First-principles data

PBEsol predicts that KTlTe2 in I-4 has a crystallographic density Dx of 6.30 g/cc and a D(EF) of 0.29 per eV per atom.
optB86b-vdW predicts that Na2AgBr3 in P4/nmm has a crystallographic density Dx of 4.03 g/cc and a signed distance to the hull of all other phases (positive above) of 42 meV atom⁻¹.
r2SCAN predicts that Ti5InC4 in R3m has a crystallographic density Dx of 5.52 g/cc, a signed distance to the hull of all other phases (positive above) of 18 meV atom⁻¹, a cohesive energy (E_coh) of 6.53 eV per atom and a D(EF) of 0.18 per eV per atom.
r2SCAN predicts that La4ZrSnSb4 in I4/m has a crystallographic density Dx of 6.32 g/cc, a signed distance to the hull of all other phases (positive above) of 135 meV atom⁻¹, a cohesive energy (E_coh) of 4.70 eV per atom and a D(EF) of 0.18 per eV per atom.
PBE predicts that TaMnNi2 in I4/mmm has a crystallographic density Dx of 11.50 g/cc, a signed distance to the hull of all other phases (positive above) of 94 meV atom⁻¹, a cohesive energy (E_coh) of 5.59 eV per atom and a D(EF) of 0.69 per eV per atom.
r²SCAN+rVV10 predicts that CsAgS in Cmcm has a crystallographic density Dx of 4.71 g/cc, a signed distance to the hull of all other phases (positive above) of -18 meV atom⁻¹ and a cohesive energy (E_coh) of 3.15 eV per atom.
r2SCAN gives vacancy-ordered double perovskite cesium hexabromotellurate in Fm-3m a crystallographic density Dx of 4.27 g/cc, a signed distance to the hull of all other phases (positive above) of -112 meV atom⁻¹ and a cohesive energy (E_coh) of 2.54 eV per atom.
r2SCAN predicts that PaO2H in Fm-3m has a crystallographic density Dx of 11.12 g/cc and a signed distance to the hull of all other phases (positive above) of 175 meV atom⁻¹.